Simulation summary

GFN1-xTB (tight binding) predicts that NbW3S4Se4 (Imm2, no. 44) (uniaxial [001] strain of +1%) has a N(E) within ~0.4 eV of EF of 0.383 states/eV per atom, a strain energy Es of 0.889 meV per atom and a uniaxial stress σ (positive in tension) of 1.552 GPa.
DFT (r2SCAN) predicts that K2VBr6 (Fm-3m) (no spin) has a N(E) within ~0.4 eV of EF of 0.823 states/eV per atom.